Relaxed structures from a DFT study of As at the Σ5 (310)[001] symmetric tilt grain boundary in fcc Cu

They can include metastable forms and reference structures, such as a clean host or a free molecule. Learned potentials proposed many of the starting structures, and made any amorphous part.

A periodic cell (AsCu159), relaxed in r2SCAN with the first 24 atoms held:
160
Lattice="7.1513 5.6536 0 -7.1513 5.6536 0 0 0 23.2678" pbc="T T T"
Cu 0.894 0.896 0
Cu -4.469 4.713 0
Cu -0.894 4.713 0
Cu 2.682 4.714 0
Cu -2.682 6.549 0
Cu 0.894 6.549 0
Cu 4.47 6.549 0
Cu -0.894 10.367 0
Cu -2.681 3.13 1.147
Cu 0.894 3.131 1.147
Cu -2.682 8.784 1.147
Cu 0.894 8.784 1.147
Cu -0.894 1.404 1.563
Cu -4.469 7.059 1.563
Cu -0.894 7.058 1.563
Cu 2.682 7.058 1.563
Cu -0.894 1.404 21.704
Cu -4.469 7.059 21.704
Cu -0.894 7.058 21.704
Cu 2.682 7.058 21.704
Cu -2.681 3.13 22.12
Cu 0.894 3.131 22.12
Cu -2.682 8.784 22.12
Cu 0.894 8.784 22.12
Cu -6.256 5.356 2.094
Cu -2.681 5.357 2.099
Cu 0.894 5.356 2.093
Cu 4.47 5.356 2.097
Cu -4.468 3.693 2.703
Cu -0.895 3.693 2.703
Cu 2.682 3.697 2.699
Cu -0.891 9.35 2.698
Cu 0.894 1.954 3.284
Cu -2.681 7.61 3.283
Cu 0.894 7.607 3.284
Cu 4.469 7.604 3.286
Cu -4.47 5.931 3.821
Cu -0.892 5.931 3.82
Cu 2.68 5.932 3.822
Cu 6.261 5.93 3.823
Cu -2.681 4.233 4.383
Cu 0.891 4.239 4.379
Cu 4.471 4.242 4.382
Cu 0.897 9.891 4.381
Cu -0.891 2.538 4.966
Cu 2.682 2.544 4.96
Cu -0.892 8.198 4.959
Cu 2.682 8.19 4.966
Cu 0.896 0.837 5.527
Cu -2.68 6.484 5.51
Cu 0.894 6.494 5.527
Cu 4.471 6.495 5.53
Cu -4.466 4.798 6.083
Cu -0.894 4.801 6.082
Cu 2.682 4.813 6.081
Cu -0.892 10.462 6.083
Cu -2.683 8.774 6.636
Cu -2.678 3.101 6.656
Cu 0.895 3.108 6.65
Cu 0.894 8.763 6.651
Cu -0.887 1.409 7.234
Cu -4.493 7.056 7.21
Cu -0.869 7.06 7.21
Cu 2.68 7.066 7.236
Cu -2.678 5.345 7.792
Cu -6.252 5.37 7.797
Cu 0.89 5.374 7.796
Cu 4.47 5.398 7.796
Cu -4.465 3.691 8.344
Cu -0.893 3.688 8.343
Cu 2.663 3.733 8.337
Cu -0.873 9.384 8.338
Cu 0.883 1.959 8.927
As -2.685 7.608 8.923
Cu 0.906 7.62 8.926
Cu 4.471 7.608 8.934
Cu -4.496 5.926 9.547
Cu -0.862 5.929 9.546
Cu 2.669 5.963 9.54
Cu 6.27 5.959 9.535
Cu -2.679 4.222 10.089
Cu 0.893 4.242 10.072
Cu 4.47 4.329 10.108
Cu 0.896 9.9 10.076
Cu -0.891 2.522 10.501
Cu 2.684 2.528 10.504
Cu -0.897 8.186 10.504
Cu 2.679 8.18 10.5
Cu 0.922 0.96 11.636
Cu 2.657 4.773 11.648
Cu 0.872 6.618 11.629
Cu -0.868 10.433 11.649
Cu -4.468 4.757 11.652
Cu -0.889 4.755 11.65
Cu 4.466 6.598 11.652
Cu -2.68 6.565 11.884
Cu -0.883 2.517 12.796
Cu 2.669 2.541 12.803
Cu -0.875 8.198 12.803
Cu 2.679 8.173 12.796
Cu -2.678 4.241 13.215
Cu 0.892 4.252 13.226
Cu 4.471 4.258 13.191
Cu 0.902 9.909 13.224
Cu 6.264 5.949 13.753
Cu -4.472 5.957 13.754
Cu -0.887 5.958 13.752
Cu 2.679 5.95 13.751
Cu 4.473 7.611 14.349
Cu 0.893 1.96 14.365
Cu -2.679 7.626 14.356
Cu 0.901 7.615 14.363
Cu -4.464 3.7 14.938
Cu -0.895 3.699 14.939
Cu 2.685 3.702 14.945
Cu -0.894 9.357 14.945
Cu -6.253 5.377 15.479
Cu -2.679 5.38 15.476
Cu 0.893 5.378 15.479
Cu 4.472 5.374 15.468
Cu -0.895 1.413 16.04
Cu -4.466 7.07 16.042
Cu -0.893 7.069 16.041
Cu 2.688 7.067 16.039
Cu -2.68 3.114 16.617
Cu 0.894 3.114 16.621
Cu -2.68 8.767 16.621
Cu 0.897 8.769 16.62
Cu -4.468 4.813 17.185
Cu -0.893 4.813 17.185
Cu 2.684 4.813 17.185
Cu -0.893 10.468 17.186
Cu 0.895 0.847 17.737
Cu -2.68 6.5 17.738
Cu 0.896 6.5 17.737
Cu 4.472 6.498 17.735
Cu -0.894 2.545 18.303
Cu 2.681 2.546 18.305
Cu -0.892 8.2 18.305
Cu 2.684 8.199 18.303
Cu -2.682 4.245 18.884
Cu 0.894 4.245 18.884
Cu 4.471 4.245 18.884
Cu 0.895 9.898 18.884
Cu -4.469 5.935 19.445
Cu -0.894 5.935 19.445
Cu 2.683 5.936 19.445
Cu 6.258 5.935 19.446
Cu 0.894 1.958 19.981
Cu -2.681 7.612 19.98
Cu 0.896 7.611 19.981
Cu 4.47 7.611 19.979
Cu -4.47 3.698 20.567
Cu -0.895 3.698 20.566
Cu 2.682 3.699 20.567
Cu -0.894 9.352 20.568
Cu -6.256 5.358 21.171
Cu -2.68 5.359 21.17
Cu 0.894 5.358 21.172
Cu 4.471 5.358 21.171

A slab (AsCu160), relaxed in r2SCAN with the first 24 atoms held:
161
Lattice="7.1513 5.6536 0 -7.1513 5.6536 0 0 0 35.08" pbc="T T F"
Cu -0.896 1.426 16.55
Cu -4.472 7.081 16.55
Cu -0.896 7.08 16.55
Cu 2.679 7.08 16.55
Cu -2.684 3.153 16.962
Cu 0.891 3.153 16.962
Cu -2.684 8.807 16.962
Cu 0.891 8.807 16.962
Cu 0.891 0.918 18.105
Cu -4.472 4.739 18.09
Cu -0.896 4.739 18.09
Cu 2.679 4.74 18.09
Cu -2.684 6.572 18.105
Cu 0.891 6.572 18.105
Cu 4.467 6.572 18.105
Cu -0.896 10.393 18.09
Cu -2.684 3.146 19.253
Cu 0.891 3.147 19.253
Cu -2.684 8.8 19.253
Cu 0.891 8.8 19.253
Cu -0.896 1.416 19.671
Cu -4.472 7.071 19.671
Cu -0.896 7.07 19.671
Cu 2.679 7.07 19.671
As 0.902 3.151 5.889
Cu -0.833 4.833 6.454
Cu 2.633 4.833 6.456
Cu -4.438 4.864 6.492
Cu -0.915 10.517 6.491
Cu 0.899 0.878 6.881
Cu -2.625 6.482 6.99
Cu 4.423 6.484 6.991
Cu 0.899 6.572 7.003
Cu -0.928 2.523 7.432
Cu 2.728 2.522 7.432
Cu -0.904 8.216 7.481
Cu 2.702 8.218 7.481
Cu -2.66 4.229 8.018
Cu 4.46 4.229 8.019
Cu 0.898 9.9 7.991
Cu 0.899 4.269 8.128
Cu -4.469 5.971 8.622
Cu -0.89 5.982 8.639
Cu 2.686 5.982 8.64
Cu 6.265 5.97 8.622
Cu 0.897 2.004 9.186
Cu -2.693 7.675 9.181
Cu 0.898 7.687 9.19
Cu 4.489 7.676 9.182
Cu -4.463 3.702 9.747
Cu -0.894 9.355 9.748
Cu -0.901 3.702 9.758
Cu 2.695 3.702 9.757
Cu -6.254 5.386 10.3
Cu -2.682 5.391 10.317
Cu 0.897 5.403 10.332
Cu 4.475 5.391 10.318
Cu -0.888 1.431 10.873
Cu -4.47 7.086 10.873
Cu -0.897 7.092 10.888
Cu 2.691 7.093 10.886
Cu 0.895 3.133 11.443
Cu 0.896 8.786 11.448
Cu -2.682 3.129 11.457
Cu -2.678 8.783 11.457
Cu -4.47 4.826 12.015
Cu -0.895 4.827 12.022
Cu 2.687 4.826 12.021
Cu -0.891 10.48 12.012
Cu 0.894 0.861 12.575
Cu -2.686 6.519 12.578
Cu 0.895 6.522 12.581
Cu 4.474 6.518 12.577
Cu -0.892 2.561 13.14
Cu 2.679 2.56 13.139
Cu -0.893 8.219 13.147
Cu 2.681 8.218 13.149
Cu -2.684 4.261 13.718
Cu 0.894 4.262 13.711
Cu 4.47 4.26 13.718
Cu 0.893 9.913 13.719
Cu -4.472 5.953 14.284
Cu -0.898 5.955 14.28
Cu 2.684 5.956 14.282
Cu 6.256 5.953 14.284
Cu 0.893 1.979 14.822
Cu -2.685 7.632 14.825
Cu 0.892 7.63 14.827
Cu 4.47 7.632 14.825
Cu -4.471 3.719 15.406
Cu -0.895 3.717 15.401
Cu 2.679 3.718 15.402
Cu -0.897 9.372 15.406
Cu -6.259 5.38 16.004
Cu -2.682 5.379 16.007
Cu 0.892 5.379 16.001
Cu 4.467 5.379 16.006
Cu -6.26 5.373 20.201
Cu -2.684 5.373 20.2
Cu 0.891 5.374 20.202
Cu 4.467 5.373 20.199
Cu -4.472 3.713 20.801
Cu -0.896 3.714 20.801
Cu 2.679 3.714 20.801
Cu -0.896 9.367 20.8
Cu 0.892 1.97 21.393
Cu -2.683 7.623 21.392
Cu 0.892 7.623 21.393
Cu 4.468 7.623 21.392
Cu -4.47 5.945 21.932
Cu -0.895 5.945 21.933
Cu 2.682 5.945 21.933
Cu 6.257 5.944 21.932
Cu -2.682 4.255 22.488
Cu 0.894 4.256 22.489
Cu 4.469 4.255 22.488
Cu 0.894 9.909 22.488
Cu -0.894 2.56 23.067
Cu 2.682 2.56 23.066
Cu -0.894 8.214 23.066
Cu 2.682 8.214 23.066
Cu 0.893 0.859 23.637
Cu -2.683 6.513 23.637
Cu 0.893 6.513 23.637
Cu 4.47 6.513 23.637
Cu -4.471 4.822 24.196
Cu -0.895 4.822 24.196
Cu 2.681 4.822 24.196
Cu -0.895 10.476 24.196
Cu -2.683 3.127 24.762
Cu 0.893 3.127 24.762
Cu -2.682 8.781 24.762
Cu 0.893 8.781 24.762
Cu -0.894 1.441 25.333
Cu -4.469 7.095 25.332
Cu -0.894 7.095 25.332
Cu 2.682 7.095 25.332
Cu -6.257 5.412 25.892
Cu -2.682 5.412 25.892
Cu 0.894 5.412 25.892
Cu 4.47 5.412 25.892
Cu -4.468 3.713 26.442
Cu -0.892 3.712 26.442
Cu 2.683 3.712 26.442
Cu -0.892 9.366 26.442
Cu 0.896 1.958 27.067
Cu -2.679 7.612 27.067
Cu 0.896 7.612 27.066
Cu 4.472 7.611 27.067
Cu -4.468 5.945 27.607
Cu -0.893 5.945 27.606
Cu 2.683 5.945 27.606
Cu 6.259 5.945 27.606
Cu -2.679 4.256 28.079
Cu 0.896 4.256 28.08
Cu 4.471 4.257 28.079
Cu 0.896 9.91 28.079
Cu -0.892 2.603 28.581
Cu 2.684 2.603 28.581
Cu -0.893 8.257 28.581
Cu 2.684 8.258 28.581

A slab (AsCu159), relaxed in r2SCAN with the first 24 atoms held:
160
Lattice="7.1513 5.6536 0 -7.1513 5.6536 0 0 0 35.08" pbc="T T F"
Cu -0.896 1.426 16.55
Cu -4.472 7.081 16.55
Cu -0.896 7.08 16.55
Cu 2.679 7.08 16.55
Cu -2.684 3.153 16.962
Cu 0.891 3.153 16.962
Cu -2.684 8.807 16.962
Cu 0.891 8.807 16.962
Cu 0.891 0.918 18.105
Cu -4.472 4.739 18.09
Cu -0.896 4.739 18.09
Cu 2.679 4.74 18.09
Cu -2.684 6.572 18.105
Cu 0.891 6.572 18.105
Cu 4.467 6.572 18.105
Cu -0.896 10.393 18.09
Cu -2.684 3.146 19.253
Cu 0.891 3.147 19.253
Cu -2.684 8.8 19.253
Cu 0.891 8.8 19.253
Cu -0.896 1.416 19.671
Cu -4.472 7.071 19.671
Cu -0.896 7.07 19.671
Cu 2.679 7.07 19.671
Cu -4.465 4.875 6.495
Cu -0.89 4.874 6.496
Cu 2.686 4.875 6.494
Cu -0.89 10.529 6.495
Cu 0.899 0.875 6.999
Cu -2.677 6.528 7
Cu 0.898 6.528 6.999
Cu 4.473 6.529 6.998
Cu -0.89 2.562 7.477
Cu 2.686 2.562 7.476
Cu -0.89 8.215 7.475
Cu 2.686 8.216 7.475
Cu -2.678 4.228 8.011
Cu 0.899 4.228 8.011
Cu 4.473 4.228 8.01
Cu 0.898 9.882 8.01
Cu -4.466 5.983 8.634
Cu -0.89 5.983 8.635
Cu 2.685 5.982 8.634
Cu 6.261 5.983 8.634
Cu 0.897 2.029 9.192
Cu -2.679 7.683 9.192
Cu 0.897 7.683 9.192
Cu 4.472 7.682 9.192
Cu -4.468 3.711 9.749
Cu -0.892 3.711 9.75
Cu 2.684 3.712 9.749
Cu -0.892 9.365 9.748
Cu -6.255 5.394 10.31
Cu -2.68 5.393 10.311
Cu 0.896 5.394 10.311
Cu 4.471 5.394 10.31
Cu -0.892 1.437 10.882
Cu -4.467 7.091 10.883
Cu -0.892 7.091 10.883
Cu 2.683 7.091 10.882
Cu -2.681 3.133 11.453
Cu 0.896 3.133 11.453
Cu -2.68 8.788 11.454
Cu 0.895 8.788 11.453
Cu -4.468 4.828 12.017
Cu -0.892 4.828 12.017
Cu 2.684 4.828 12.017
Cu -0.892 10.482 12.015
Cu 0.895 0.863 12.577
Cu -2.681 6.517 12.577
Cu 0.895 6.517 12.577
Cu 4.47 6.516 12.576
Cu -0.893 2.563 13.142
Cu 2.682 2.563 13.144
Cu -0.894 8.217 13.145
Cu 2.682 8.216 13.143
Cu -2.683 4.262 13.718
Cu 0.893 4.263 13.718
Cu 4.469 4.262 13.72
Cu 0.893 9.916 13.719
Cu -4.471 5.956 14.286
Cu -0.896 5.955 14.284
Cu 2.68 5.955 14.285
Cu 6.255 5.955 14.282
Cu 0.891 1.978 14.823
Cu -2.684 7.631 14.824
Cu 0.892 7.631 14.824
Cu 4.468 7.631 14.823
Cu -4.472 3.717 15.402
Cu -0.897 3.716 15.402
Cu 2.679 3.718 15.403
Cu -0.896 9.372 15.405
Cu -6.259 5.38 16.006
Cu -2.683 5.379 16.006
Cu 0.891 5.378 16.007
Cu 4.469 5.379 16.006
Cu -6.26 5.374 20.202
Cu -2.686 5.373 20.199
Cu 0.893 5.373 20.201
Cu 4.467 5.374 20.203
Cu -4.47 3.712 20.803
Cu -0.897 3.713 20.801
Cu 2.679 3.711 20.804
Cu -0.895 9.362 20.811
Cu 0.891 1.972 21.393
Cu -2.682 7.623 21.394
Cu 0.891 7.622 21.395
Cu 4.47 7.625 21.394
Cu -4.47 5.947 21.935
Cu -0.895 5.946 21.929
Cu 2.681 5.947 21.935
Cu 6.257 5.947 21.937
Cu -2.681 4.257 22.49
Cu 0.892 4.258 22.488
Cu 4.468 4.256 22.483
Cu 0.896 9.908 22.484
Cu -0.894 2.562 23.07
Cu 2.68 2.559 23.065
Cu -0.895 8.213 23.08
Cu 2.683 8.213 23.065
Cu 0.897 0.861 23.641
Cu -2.681 6.514 23.642
Cu 0.892 6.515 23.641
Cu 4.467 6.514 23.64
Cu -4.469 4.819 24.192
Cu -0.894 4.825 24.196
Cu 2.681 4.82 24.193
Cu -0.893 10.475 24.191
Cu -2.682 3.126 24.762
Cu 0.896 3.127 24.763
Cu -2.686 8.777 24.759
Cu 0.898 8.777 24.76
Cu -0.892 1.445 25.332
Cu -4.464 7.093 25.34
Cu -0.894 7.084 25.342
Cu 2.677 7.094 25.34
Cu -6.261 5.401 25.891
Cu -2.687 5.407 25.893
Cu 0.9 5.408 25.892
Cu 4.476 5.401 25.891
Cu -4.479 3.707 26.446
Cu -0.894 3.739 26.446
Cu 2.695 3.708 26.446
Cu -0.892 9.355 26.423
Cu 0.891 1.96 27.055
Cu -2.692 7.596 27.084
Cu 0.907 7.595 27.084
Cu 4.477 7.613 27.054
Cu -4.504 5.926 27.605
Cu 2.719 5.926 27.602
Cu 6.26 5.967 27.588
Cu -0.893 5.958 27.661
Cu 4.495 4.238 28.109
Cu -2.687 4.264 28.072
Cu 0.902 4.266 28.073
Cu 0.872 9.891 28.108
Cu -0.891 2.62 28.577
Cu 2.639 2.601 28.583
Cu 2.728 8.252 28.581
As -0.892 8.244 28.686

A slab (AsCu160), relaxed in r2SCAN with the first 24 atoms held:
161
Lattice="7.1513 5.6536 0 -7.1513 5.6536 0 0 0 35.08" pbc="T T F"
Cu -0.896 1.426 16.55
Cu -4.472 7.081 16.55
Cu -0.896 7.08 16.55
Cu 2.679 7.08 16.55
Cu -2.684 3.153 16.962
Cu 0.891 3.153 16.962
Cu -2.684 8.807 16.962
Cu 0.891 8.807 16.962
Cu 0.891 0.918 18.105
Cu -4.472 4.739 18.09
Cu -0.896 4.739 18.09
Cu 2.679 4.74 18.09
Cu -2.684 6.572 18.105
Cu 0.891 6.572 18.105
Cu 4.467 6.572 18.105
Cu -0.896 10.393 18.09
Cu -2.684 3.146 19.253
Cu 0.891 3.147 19.253
Cu -2.684 8.8 19.253
Cu 0.891 8.8 19.253
Cu -0.896 1.416 19.671
Cu -4.472 7.071 19.671
Cu -0.896 7.07 19.671
Cu 2.679 7.07 19.671
As -4.465 6.936 5.489
Cu -4.464 4.785 6.451
Cu -0.864 4.85 6.498
Cu 2.685 4.906 6.484
Cu -0.918 10.503 6.496
Cu 0.843 0.875 6.914
Cu -2.622 6.529 6.914
Cu 0.886 6.537 7.005
Cu 4.484 6.538 7.004
Cu 2.684 2.617 7.45
Cu -0.897 2.569 7.499
Cu -0.884 8.223 7.498
Cu 2.684 8.199 7.497
Cu -2.678 4.225 8.016
Cu 0.896 4.25 8.039
Cu 4.474 4.25 8.038
Cu 0.898 9.88 8.015
Cu -4.466 5.977 8.623
Cu -0.905 5.982 8.632
Cu 2.684 5.97 8.64
Cu 6.274 5.983 8.63
Cu 0.901 2.018 9.177
Cu -2.684 7.671 9.176
Cu 0.894 7.676 9.203
Cu 4.474 7.676 9.203
Cu -4.467 3.714 9.738
Cu 2.684 3.7 9.745
Cu -0.89 3.71 9.756
Cu -0.894 9.364 9.756
Cu -6.254 5.395 10.305
Cu -2.682 5.396 10.304
Cu 0.897 5.397 10.324
Cu 4.47 5.398 10.323
Cu -0.888 1.436 10.883
Cu -4.468 7.087 10.878
Cu -0.896 7.09 10.885
Cu 2.684 7.091 10.882
Cu 0.898 3.131 11.449
Cu -2.683 8.785 11.448
Cu -2.682 3.136 11.454
Cu 0.897 8.789 11.453
Cu -4.469 4.825 12.012
Cu -0.894 4.829 12.017
Cu 2.683 4.828 12.021
Cu -0.891 10.482 12.016
Cu 0.896 0.861 12.578
Cu -2.684 6.515 12.577
Cu 0.893 6.519 12.583
Cu 4.472 6.518 12.584
Cu -0.892 2.562 13.142
Cu 2.682 2.562 13.14
Cu -0.896 8.215 13.141
Cu 2.681 8.215 13.142
Cu -2.682 4.262 13.718
Cu 0.892 4.26 13.716
Cu 4.47 4.259 13.718
Cu 0.892 9.915 13.718
Cu -4.471 5.953 14.282
Cu -0.896 5.953 14.286
Cu 2.68 5.954 14.285
Cu 6.256 5.953 14.287
Cu 0.893 1.975 14.824
Cu -2.683 7.629 14.825
Cu 0.891 7.633 14.825
Cu 4.468 7.632 14.824
Cu -4.472 3.716 15.401
Cu -0.897 3.717 15.403
Cu 2.679 3.717 15.401
Cu -0.895 9.37 15.403
Cu -6.257 5.379 16.007
Cu -2.685 5.379 16.007
Cu 0.892 5.379 16.006
Cu 4.468 5.379 16.006
Cu -6.26 5.373 20.199
Cu -2.685 5.373 20.199
Cu 0.891 5.373 20.2
Cu 4.466 5.373 20.199
Cu -4.472 3.713 20.802
Cu -0.897 3.714 20.802
Cu 2.679 3.714 20.8
Cu -0.896 9.367 20.801
Cu 0.893 1.97 21.392
Cu -2.683 7.623 21.392
Cu 0.893 7.624 21.393
Cu 4.468 7.625 21.393
Cu -4.47 5.946 21.933
Cu -0.894 5.945 21.933
Cu 2.682 5.945 21.932
Cu 6.257 5.945 21.932
Cu -2.682 4.256 22.489
Cu 0.894 4.256 22.488
Cu 4.47 4.256 22.488
Cu 0.894 9.91 22.489
Cu -0.893 2.561 23.066
Cu 2.682 2.562 23.067
Cu -0.894 8.214 23.066
Cu 2.682 8.214 23.067
Cu 0.894 0.861 23.637
Cu -2.682 6.514 23.637
Cu 0.893 6.514 23.637
Cu 4.469 6.514 23.637
Cu -4.47 4.823 24.196
Cu -0.895 4.823 24.197
Cu 2.681 4.824 24.196
Cu -0.895 10.477 24.196
Cu -2.682 3.128 24.762
Cu 0.893 3.129 24.763
Cu -2.682 8.782 24.763
Cu 0.893 8.782 24.762
Cu -0.893 1.443 25.333
Cu -4.469 7.096 25.332
Cu -0.894 7.096 25.333
Cu 2.682 7.096 25.333
Cu -6.257 5.413 25.892
Cu -2.682 5.413 25.893
Cu 0.894 5.413 25.893
Cu 4.47 5.414 25.893
Cu -4.468 3.714 26.442
Cu -0.893 3.714 26.444
Cu 2.683 3.714 26.443
Cu -0.892 9.367 26.443
Cu 0.896 1.959 27.068
Cu -2.679 7.613 27.067
Cu 0.896 7.613 27.067
Cu 4.472 7.613 27.067
Cu -4.468 5.946 27.607
Cu -0.892 5.946 27.607
Cu 2.683 5.946 27.607
Cu 6.259 5.946 27.607
Cu -2.68 4.258 28.081
Cu 0.896 4.258 28.08
Cu 4.472 4.258 28.08
Cu 0.896 9.911 28.08
Cu -0.892 2.605 28.582
Cu 2.684 2.605 28.581
Cu -0.892 8.259 28.582
Cu 2.684 8.258 28.581
